Calculated properties

[LDA on r2SCAN+rVV10 geometries] Ta_Al substitutional defect at the 180° DW on (10-10) in wz-AlN, IDB* zigzag inversion boundary, net charge +2 on the defect, defect density on the wall 1 per 185 Å², wall moving as a whole flat front (remark: not checked against measurements; uncorrected for its images' field, which can attract the wall): energy barrier for the domain wall to step through the defect in the easier direction = 4.929 eV, Ea for the wall step through the defect, harder direction = 5.087 eV, overall migration barrier of the domain wall past the defect in the easier direction = 5.905 eV, overall activation energy for the domain wall to cross the defect, harder direction = 5.905 eV
[r2SCAN+rVV10] Hf in place of Zr at the head-to-tail 90° domain wall on (011) in polar orthorhombic (Pca21) Hf0.5Zr0.5O2, a twin that exchanges b and c, by the operation (a,c,b), cations ordered in planes that alternate along a, charge 0, defect at (0.5, 0.5, 0) of the non-polar parent's cell, one defect per 75 Å² of wall, wall moving with oxygen staying in its cation tetrahedron (remark: not checked against measurements): energy barrier for the domain wall to step through the defect in the easier direction = 0.042 eV, Ea for the wall step through the defect, harder direction = 0.088 eV, overall migration barrier of the domain wall past the defect in the easier direction = 0.102 eV, overall activation energy for the domain wall to cross the defect, harder direction = 0.104 eV, clean-wall barrier for an equal wall area = 0.067 eV
[r2SCAN on r2SCAN+rVV10 geometries] Al_Hf–V_O pair at the 180° domain wall lying in the (010) plane of the polar o-phase (Pca2₁) of Hf0.5Zr0.5O2, Pbca-like wall with tetragonal mode reversed and polar layers in registry, layered cation order along c, q = +1, defect pair at (0, 0, 0) and (-0.25, -0.25, 0.25) in the nonpolar parent cell, 3-fold coordinated O site, one pair per 53 Å² of wall, wall motion with O passing through the cation plane (remark: not checked against measurements; uncorrected for its images' field, which can attract the wall): energy barrier for the domain wall to step through the defect in the easier direction = 0.487 eV, Ea for the wall step through the defect, harder direction = 0.496 eV, overall migration barrier of the domain wall past the defect in the easier direction = 1.044 eV, overall activation energy for the domain wall to cross the defect, harder direction = 1.083 eV
[r2SCAN on r2SCAN+rVV10 geometries] 180° domain wall on (010) in ferroelectric orthorhombic Pca2_1 HfO2 with Nb substituted for Hf at the wall, tetragonal order parameter of equal sign on both sides, polar layers in registry, charge q = +1, defect at (0, 0, 0) referred to the nonpolar parent cell, 53 Å² of wall per defect, wall moves by O shifting within its tetrahedral cation cage (remark: not checked against measurements; uncorrected for its images' field, which can attract the wall): energy barrier for the domain wall to step through the defect in the easier direction = 0.341 eV, Ea for the wall step through the defect, harder direction = 0.393 eV, overall migration barrier of the domain wall past the defect in the easier direction = 0.525 eV, overall activation energy for the domain wall to cross the defect, harder direction = 0.525 eV
[LDA on r2SCAN+rVV10 geometries] 180° domain wall on (010) in ferroelectric orthorhombic Pca2_1 HfO2 with W substituted for Hf at the wall, defect at (0, 0, 0) of the nonpolar prototype cell, charge state +2, one per 53 Å² of a Pbca-type wall that reverses the tetragonal pattern, keeps polar-layer registry and moves with O crossing the cation plane (remark: not checked against measurements; uncorrected for its images' field, which can attract the wall): energy barrier for the domain wall to step through the defect in the easier direction = 1.045 eV, Ea for the wall step through the defect, harder direction = 1.058 eV, overall migration barrier of the domain wall past the defect in the easier direction = 1.110 eV, overall activation energy for the domain wall to cross the defect, harder direction = 1.111 eV
[r2SCAN+rVV10] 180° domain wall on (100) in ferroelectric orthorhombic Pca2_1 HfO2 with Sr substituted for Hf at the wall, tetragonal order parameter of equal sign on both sides, polar layers in registry, charge q = -2, defect at (0, 0, 0) referred to the nonpolar parent cell, 51 Å² of wall per defect, wall moves by O shifting within its tetrahedral cation cage (remark: not checked against measurements; the fixed cell favours places midway through a step; depends on the cell's width; uncorrected for its images' field, which can attract the wall): energy barrier for the domain wall to step through the defect in the easier direction = 0.005 eV, Ea for the wall step through the defect, harder direction = 0.005 eV, overall migration barrier of the domain wall past the defect in the easier direction = 0.491 eV, overall activation energy for the domain wall to cross the defect, harder direction = 0.500 eV
[r2SCAN on r2SCAN+rVV10 geometries] 180° domain wall on (010) in ferroelectric orthorhombic Pca2_1 Hf0.5Zr0.5O2 with Mg substituted for Hf at the wall, sign change of the tetragonal order parameter at a locally Pbca wall, polar sheets in register, layer-by-layer cation order along c, charge -2 defect at (x, y, z) = (0, 0, 0) of the nonpolar parent cell, one every 53 Å² of wall, O crosses the metal plane during wall migration (remark: not checked against measurements; uncorrected for its images' field, which can attract the wall): energy barrier for the domain wall to step through the defect in the easier direction = 0.911 eV, Ea for the wall step through the defect, harder direction = 0.960 eV, overall migration barrier of the domain wall past the defect in the easier direction = 0.927 eV, overall activation energy for the domain wall to cross the defect, harder direction = 0.960 eV
[r2SCAN+rVV10] 180° domain wall on (010) in ferroelectric orthorhombic Pca2_1 ZrO2 with Gd substituted for Zr at the wall, defect at (0, 0, 0) of the nonpolar prototype cell, charge state -1, one per 54 Å² of a Pbca-type wall that reverses the tetragonal pattern, keeps polar-layer registry and moves with O crossing the cation plane (remark: not checked against measurements; uncorrected for its images' field, which can attract the wall): energy barrier for the domain wall to step through the defect in the easier direction = 0.700 eV, Ea for the wall step through the defect, harder direction = 0.746 eV, overall migration barrier of the domain wall past the defect in the easier direction = 0.708 eV, overall activation energy for the domain wall to cross the defect, harder direction = 0.756 eV
[r2SCAN on r2SCAN+rVV10 geometries] polar orthorhombic Pca2₁ HfO2 with an O vacancy at the 180° domain wall on (010), DW type: locally Pbca with tetragonal pattern inverted and no polar-layer offset, charge: +2, defect position in nonpolar parent cell: (0.25, 0.75, 0.25), site: 3-fold O, DW area per defect: 53 Å², DW motion: O through the cation plane (remark: not checked against measurements; uncorrected for its images' field, which can attract the wall): energy barrier for the domain wall to step through the defect in the easier direction = 1.028 eV, Ea for the wall step through the defect, harder direction = 1.109 eV, overall migration barrier of the domain wall past the defect in the easier direction = 1.176 eV, overall activation energy for the domain wall to cross the defect, harder direction = 1.177 eV
[PBEsol on r2SCAN+rVV10 geometries] Zn in place of Al at the 180° domain wall on (11-20) in wurtzite AlN, the armchair inversion boundary, charge -1, one defect per 107 Å² of wall, wall moving held flat (remark: not checked against measurements; uncorrected for its images' field, which can attract the wall): energy barrier for the domain wall to step through the defect in the easier direction = 1.800 eV, Ea for the wall step through the defect, harder direction = 1.800 eV, overall migration barrier of the domain wall past the defect in the easier direction = 1.934 eV, overall activation energy for the domain wall to cross the defect, harder direction = 1.934 eV
[LDA on r2SCAN+rVV10 geometries] tetragonal PbTiO3 with Al replacing Ti at the 180° domain wall on (100), under SrTiO3 epitaxial constraint on a and b, charge state -1, defect at (0.5, 0.5, 0.5) in paraelectric-cell coordinates, wall area per defect 65 Å², wall advancing as a flat plane (remark: not checked against measurements; uncorrected for its images' field, which can attract the wall; may not be converged with the cell's length): energy barrier for the domain wall to step through the defect in the easier direction = 0.253 eV, Ea for the wall step through the defect, harder direction = 0.253 eV, overall migration barrier of the domain wall past the defect in the easier direction = 0.484 eV, overall activation energy for the domain wall to cross the defect, harder direction = 0.486 eV
[PBEsol on r2SCAN+rVV10 geometries] Si in place of Hf at the 180° domain wall on (010) in polar orthorhombic (Pca21) Hf0.5Zr0.5O2, with the tetragonal pattern reversed and the polar layers in register, which is locally Pbca, cations ordered in planes that alternate along c, charge 0, defect at (0, 0, 0) of the non-polar parent's cell, one defect per 53 Å² of wall, wall moving with oxygen crossing the cation plane (remark: not checked against measurements): energy barrier for the domain wall to step through the defect in the easier direction = 0.368 eV, Ea for the wall step through the defect, harder direction = 0.739 eV, overall migration barrier of the domain wall past the defect in the easier direction = 1.076 eV, overall activation energy for the domain wall to cross the defect, harder direction = 1.088 eV, clean-wall barrier for an equal wall area = 0.729 eV
[LDA on r2SCAN+rVV10 geometries] 180° domain wall on (010) in ferroelectric orthorhombic Pca2_1 Hf0.5Zr0.5O2 with Ti substituted for Hf at the wall, sign change of the tetragonal order parameter at a locally Pbca wall, polar sheets in register, layer-by-layer cation order along c, charge 0 defect at (x, y, z) = (0, 0, 0) of the nonpolar parent cell, one every 53 Å² of wall, O crosses the metal plane during wall migration (remark: not checked against measurements): energy barrier for the domain wall to step through the defect in the easier direction = 0.654 eV, Ea for the wall step through the defect, harder direction = 0.683 eV, overall migration barrier of the domain wall past the defect in the easier direction = 0.806 eV, overall activation energy for the domain wall to cross the defect, harder direction = 0.810 eV, clean-wall barrier for an equal wall area = 0.766 eV
[r2SCAN+rVV10] Ba in place of Hf at the 180° domain wall on (010) in polar orthorhombic (Pca21) Hf0.5Zr0.5O2, with the tetragonal pattern reversed and the polar layers in register, which is locally Pbca, cations ordered in planes that alternate along c, charge -2, defect at (0, 0, 0) of the non-polar parent's cell, one defect per 53 Å² of wall, wall moving with oxygen crossing the cation plane (remark: not checked against measurements; uncorrected for its images' field, which can attract the wall): energy barrier for the domain wall to step through the defect in the easier direction = 0.612 eV, Ea for the wall step through the defect, harder direction = 0.758 eV, overall migration barrier of the domain wall past the defect in the easier direction = 0.909 eV, overall activation energy for the domain wall to cross the defect, harder direction = 1.055 eV
[HSE06 on r2SCAN+rVV10 geometries] vacancy–impurity pair (Ga vacancy, O on the N site) at the 180° (10-10) domain wall in wurtzite-phase GaN, zigzag inversion domain boundary (IDB*), charge state q = -2, defect at fractional coordinates (0.333, 0.667, 0) and (0.333, 0.667, -0.5) of the non-polar parent cell, one defect per 99 Å² of wall, planar wall motion (remark: not checked against measurements; the defect partly reverses its neighbours; uncorrected for its images' field, which can attract the wall): energy barrier for the domain wall to step through the defect in the easier direction = 2.113 eV, Ea for the wall step through the defect, harder direction = 2.691 eV, overall migration barrier of the domain wall past the defect in the easier direction = 3.724 eV, overall activation energy for the domain wall to cross the defect, harder direction = 4.719 eV
[HSE06 on r2SCAN+rVV10 geometries] a proton bound to N at the 180° domain wall on (10-10) in wurtzite AlN, the zigzag inversion boundary IDB*, charge +1, one defect per 185 Å² of wall, wall moving held flat (remark: not checked against measurements; the path didn't fully converge; uncorrected for its images' field, which can attract the wall): energy barrier for the domain wall to step through the defect in the easier direction = 4.967 eV, Ea for the wall step through the defect, harder direction = 5.722 eV, overall migration barrier of the domain wall past the defect in the easier direction = 6.491 eV, overall activation energy for the domain wall to cross the defect, harder direction = 6.585 eV
[LDA on r2SCAN+rVV10 geometries] manganese–oxygen vacancy pair (Mn on the Ti site) located at the 180° (100) domain boundary in tetragonal PbTiO3, SrTiO3 epitaxial constraint on a and b, wall area per complex 65 Å², charge state 0, constituents at (0.5, 0.5, 0.5) and (0.5, 0, 0.5) in the nonpolar reference structure, wall forced to stay flat as it advances (remark: not checked against measurements; may not be converged with the cell's length): energy barrier for the domain wall to step through the defect in the easier direction = 0.137 eV, Ea for the wall step through the defect, harder direction = 0.138 eV, overall migration barrier of the domain wall past the defect in the easier direction = 0.840 eV, overall activation energy for the domain wall to cross the defect, harder direction = 0.842 eV, clean-wall barrier for an equal wall area = 0.360 eV
[HSE06 on r2SCAN+rVV10 geometries] Sr_Hf–V_O pair at the 180° domain wall lying in the (010) plane of the polar o-phase (Pca2₁) of Hf0.5Zr0.5O2, Pbca-like wall with tetragonal mode reversed and polar layers in registry, layered cation order along c, q = 0, defect pair at (0, 0, 0) and (0.25, -0.25, 0.25) in the nonpolar parent cell, 3-fold coordinated O site, one pair per 53 Å² of wall, wall motion with O passing through the cation plane (remark: not checked against measurements): energy barrier for the domain wall to step through the defect in the easier direction = 0.887 eV, Ea for the wall step through the defect, harder direction = 1.055 eV, overall migration barrier of the domain wall past the defect in the easier direction = 0.973 eV, overall activation energy for the domain wall to cross the defect, harder direction = 1.055 eV, clean-wall barrier for an equal wall area = 0.849 eV
[PBEsol on r2SCAN+rVV10 geometries] tetragonal PbTiO3 with W replacing Ti at the 180° domain wall on (100), under SrTiO3 epitaxial constraint on a and b, charge state +2, defect at (0.5, 0.5, 0.5) in paraelectric-cell coordinates, wall area per defect 65 Å², wall advancing as a flat plane (remark: not checked against measurements; uncorrected for its images' field, which can attract the wall): energy barrier for the domain wall to step through the defect in the easier direction = 0.371 eV, Ea for the wall step through the defect, harder direction = 0.372 eV, overall migration barrier of the domain wall past the defect in the easier direction = 0.371 eV, overall activation energy for the domain wall to cross the defect, harder direction = 0.372 eV
[HSE06 on r2SCAN+rVV10 geometries] 180° domain wall on (010) in ferroelectric orthorhombic Pca2_1 HfO2 with Al substituted for Hf at the wall, with the tetragonal pattern reversed and the polar layers in register, which is locally Pbca, at -2% biaxial strain across the polar axis, charge -1, defect at (0, 0, 0) of the non-polar parent's cell, one defect per 52 Å² of wall, wall moving with oxygen crossing the cation plane (remark: not checked against measurements; uncorrected for its images' field, which can attract the wall): energy barrier for the domain wall to step through the defect in the easier direction = 0.653 eV, Ea for the wall step through the defect, harder direction = 0.889 eV, overall migration barrier of the domain wall past the defect in the easier direction = 1.069 eV, overall activation energy for the domain wall to cross the defect, harder direction = 1.080 eV
[LDA on r2SCAN+rVV10 geometries] Si_Zn substitutional defect at the 180° DW on (21-30) in wz-ZnO, kinked IDB*, kink spacing 2½ cells, migrating by kink motion, charge state +2, one defect per 89 Å² of wall (remark: not checked against measurements; uncorrected for its images' field, which can attract the wall): energy barrier for the domain wall to step through the defect in the easier direction = 0.738 eV, Ea for the wall step through the defect, harder direction = 0.747 eV, overall migration barrier of the domain wall past the defect in the easier direction = 0.738 eV, overall activation energy for the domain wall to cross the defect, harder direction = 0.864 eV
[LDA on r2SCAN+rVV10 geometries] W substituting for Nb at a (11-20)-oriented 180° domain wall in R3c LiNbO3, Y wall, q = +1, defect at rhombohedral fractional coordinates (0.5, 0.5, 0.5) of the non-polar parent, wall area per defect 82 Å² (remark: not checked against measurements; uncorrected for its images' field, which can attract the wall): energy barrier for the domain wall to step through the defect in the easier direction = 0.111 eV, Ea for the wall step through the defect, harder direction = 0.113 eV, overall migration barrier of the domain wall past the defect in the easier direction = 0.222 eV, overall activation energy for the domain wall to cross the defect, harder direction = 0.225 eV
[LDA on r2SCAN+rVV10 geometries] a vacancy of N at the 180° domain wall on (21-30) in wurtzite AlN, an IDB* with a kink every 2½ cells, whose step moves those kinks, charge +3, one defect per 82 Å² of wall (remark: not checked against measurements; one structure has almost no gap; uncorrected for its images' field, which can attract the wall): energy barrier for the domain wall to step through the defect in the easier direction = 0.497 eV, Ea for the wall step through the defect, harder direction = 0.504 eV, overall migration barrier of the domain wall past the defect in the easier direction = 1.497 eV, overall activation energy for the domain wall to cross the defect, harder direction = 1.955 eV
[r2SCAN+rVV10] B in place of Al at the 180° domain wall on (10-10) in wurtzite AlN, the zigzag inversion boundary IDB*, charge 0, one defect per 185 Å² of wall, wall moving held flat (remark: not checked against measurements): energy barrier for the domain wall to step through the defect in the easier direction = 5.684 eV, Ea for the wall step through the defect, harder direction = 5.759 eV, overall migration barrier of the domain wall past the defect in the easier direction = 6.200 eV, overall activation energy for the domain wall to cross the defect, harder direction = 6.200 eV, clean-wall barrier for an equal wall area = 6.034 eV
[HSE06 on r2SCAN+rVV10 geometries] Pb in place of Hf at the 180° domain wall on (010) in polar orthorhombic (Pca21) Hf0.5Zr0.5O2, with the tetragonal pattern reversed and the polar layers in register, which is locally Pbca, cations ordered in planes that alternate along c, charge 0, defect at (0, 0, 0) of the non-polar parent's cell, one defect per 53 Å² of wall, wall moving with oxygen crossing the cation plane (remark: not checked against measurements): energy barrier for the domain wall to step through the defect in the easier direction = 0.911 eV, Ea for the wall step through the defect, harder direction = 0.944 eV, overall migration barrier of the domain wall past the defect in the easier direction = 0.931 eV, overall activation energy for the domain wall to cross the defect, harder direction = 0.944 eV, clean-wall barrier for an equal wall area = 0.849 eV
[HSE06 on r2SCAN+rVV10 geometries] Cr_Al substitutional defect at the 180° DW on (10-10) in wz-AlN, IDB* zigzag inversion boundary, net charge 0 on the defect, defect density on the wall 1 per 93 Å², wall moving as a whole flat front (remark: not checked against measurements): energy barrier for the domain wall to step through the defect in the easier direction = 2.796 eV, Ea for the wall step through the defect, harder direction = 3.065 eV, overall migration barrier of the domain wall past the defect in the easier direction = 3.337 eV, overall activation energy for the domain wall to cross the defect, harder direction = 3.342 eV, clean-wall barrier for an equal wall area = 3.071 eV
[r2SCAN+rVV10] Sc in place of Al paired with O in place of N at the 180° domain wall on (10-10) in wurtzite AlN, the zigzag inversion boundary IDB*, charge +1, defect at (0.333, 0.667, 0) and (0.667, 0.333, 0) of the non-polar parent's cell, one defect per 93 Å² of wall, wall moving held flat (remark: not checked against measurements; uncorrected for its images' field, which can attract the wall): energy barrier for the domain wall to step through the defect in the easier direction = 2.495 eV, Ea for the wall step through the defect, harder direction = 2.505 eV, overall migration barrier of the domain wall past the defect in the easier direction = 3.226 eV, overall activation energy for the domain wall to cross the defect, harder direction = 3.283 eV
[HSE06 on r2SCAN+rVV10 geometries] Mg substituting for Al paired with an N vacancy at the 180° domain wall on (10-10) in wurtzite AlN, zigzag inversion domain boundary (IDB*), charge state q = +2, defect at fractional coordinates (0.333, 0.667, 0) and (0.333, 0.667, -0.5) of the non-polar parent cell, one defect per 93 Å² of wall, planar wall motion (remark: not checked against measurements; uncorrected for its images' field, which can attract the wall): energy barrier for the domain wall to step through the defect in the easier direction = 2.055 eV, Ea for the wall step through the defect, harder direction = 3.348 eV, overall migration barrier of the domain wall past the defect in the easier direction = 3.756 eV, overall activation energy for the domain wall to cross the defect, harder direction = 3.806 eV
[r2SCAN on r2SCAN+rVV10 geometries] La in place of Hf at the 180° domain wall on (010) in polar orthorhombic (Pca21) HfO2, with the tetragonal pattern kept and the polar layers in register, at -1% biaxial strain across the polar axis, charge -1, defect at (0, 0, 0) of the non-polar parent's cell, one defect per 53 Å² of wall, wall moving with oxygen staying in its cation tetrahedron (remark: not checked against measurements; the wall slides freely from some places; uncorrected for its images' field, which can attract the wall): energy barrier for the domain wall to step through the defect in the easier direction = 0.026 eV, Ea for the wall step through the defect, harder direction = 0.549 eV, overall migration barrier of the domain wall past the defect in the easier direction = 0.506 eV, overall activation energy for the domain wall to cross the defect, harder direction = 0.753 eV
[LDA on r2SCAN+rVV10 geometries] 180° domain wall on (100) in ferroelectric orthorhombic Pca2_1 HfO2 with Zr substituted for Hf at the wall, tetragonal order parameter of equal sign on both sides, polar layers in registry, charge q = 0, defect at (0, 0, 0) referred to the nonpolar parent cell, 51 Å² of wall per defect, wall moves by O shifting within its tetrahedral cation cage (remark: not checked against measurements; the fixed cell favours places midway through a step; depends on the cell's width): energy barrier for the domain wall to step through the defect in the easier direction = 0.260 eV, Ea for the wall step through the defect, harder direction = 0.260 eV, overall migration barrier of the domain wall past the defect in the easier direction = 0.323 eV, overall activation energy for the domain wall to cross the defect, harder direction = 0.324 eV
[LDA on r2SCAN+rVV10 geometries] S_N substitutional defect at the 180° DW on (10-10) in wz-AlN, IDB* zigzag inversion boundary, net charge +1 on the defect, defect density on the wall 1 per 93 Å², wall moving as a whole flat front (remark: not checked against measurements; uncorrected for its images' field, which can attract the wall): energy barrier for the domain wall to step through the defect in the easier direction = 3.267 eV, Ea for the wall step through the defect, harder direction = 3.467 eV, overall migration barrier of the domain wall past the defect in the easier direction = 3.507 eV, overall activation energy for the domain wall to cross the defect, harder direction = 3.580 eV
[r2SCAN on r2SCAN+rVV10 geometries] vacancy–impurity pair (Al vacancy, O on the N site) at the 180° (11-20) domain wall in wurtzite-phase AlN, armchair inversion domain boundary, charge state -2, defect pair at (0.333, 0.667, 0) and (0.333, 0.667, -0.5) in the nonpolar parent cell, wall area 107 Å² per pair, wall kept planar during motion (remark: not checked against measurements; the defect partly reverses its neighbours; uncorrected for its images' field, which can attract the wall): energy barrier for the domain wall to step through the defect in the easier direction = 0.924 eV, Ea for the wall step through the defect, harder direction = 1.276 eV, overall migration barrier of the domain wall past the defect in the easier direction = 2.297 eV, overall activation energy for the domain wall to cross the defect, harder direction = 3.138 eV